Computed values

| compound | symmetry | system | functional | remark | result |
|---|---|---|---|---|---|
| BaLaFeTaO6 | I-4 | -1.6% uniaxial strain along [100] | DFT-PBEsol | - | lattice parameter c 8.195 Å; density ρ 7.878 g/cc; avg. NN distance r$_{NN}$ 2.116 Å; shortest O–X distance (X in the first shell) 1.988 Å; longest O–X distance (X = first-shell neighbor) 2.102 Å; mean ε$_{trans}$ 0.504 % |
| Sc$_2$OsAu | #123 | - | PET-OMat-S (machine-learned potential) | - | formation energy per atom -0.68 eV atom⁻¹ |
| ZnAl$_2$Se$_4$ | #166 | - | r2SCAN+D4 | - | direction-averaged hole mass m$_h$ (harmonic mean) 0.694 mₑ |
| C$_6$Cl$_3$F$_3$ | #15 | - | r2SCAN+D3(BJ) | doubtful | direction-averaged hole mass m$_h$ (harmonic mean) 5.659 mₑ |